DFT results

According to r²SCAN+rVV10, the etch step (*Ge)(*Si)(*SiH)SiH + F2(g) → (*Ge)(*Si)SiHF + *SiHF (F2 breaking the Si-Si dimer bond; Ge in place of one of the site's Si neighbours) on H-terminated Si(100)-(2×1), one H per dimer atom (lateral cell area of 1.18 nm²) has a length of the new Si-F bond in the product (shorter of two) of 1.60 Å and a length of the new Si-F bond in the product (longer of two) of 1.60 Å.
According to r²SCAN+rVV10, the etch step (*Ge)2SiF2 + HF(g) + H2O(g) → (*Ge)SiF3 + *GeH + H2O(g) (HF breaking the Si-Ge back bond, with H2O as the proton's relay; once the site has reacted with 1 HF) on Si0.5Ge0.5(100)-(2×1), with one H on each dimer atom (at a site where one Si atom starts bonded to F at 1.60, F at 1.60, Ge at 2.37, Ge at 2.37 Å, 1.22 nm² cell) (remark: one random arrangement of the alloy) has an equilibrium length of the newly formed Si-F bond in the optimized product structure of 1.59 Å and an equilibrium length of the newly formed Ge-H bond in the optimized product structure of 1.54 Å.
According to r²SCAN+rVV10, the etch step (*N)2(*NH)Si(NH2) + HF(g) → (*N)2(*NH)SiF + NH3(g) (HF replacing NH2) on beta-Si3N4 (0001) surface bearing 6.0 NH2 and 6.0 NH per nm² (lateral cell area of 1.50 nm²) has an equilibrium length of the newly formed Si-F bond in the optimized product structure of 1.61 Å.
According to r²SCAN+rVV10, the etch step (*O)2SiF(OH) + HF(g) + H2O(g) → (*O)SiF2(OH) + *OH + H2O(g) (HF breaking the Si-O back bond, with H2O as the proton's relay) on amorphous SiO2 with 4.1 OH per nm² (at a site where one Si atom starts bonded to F at 1.59, O at 1.59, O at 1.61, O at 1.63 Å, 1.45 nm² cell) (remark: one patch of a glass that a learned potential made; one site of one small amorphous model; the reference surface relaxed to a lower form; the surface is metastable, as it has a lower form) has an equilibrium length of the newly formed Si-F bond in the optimized product structure of 1.58 Å and an equilibrium length of the newly formed O-H bond in the optimized product structure of 0.96 Å.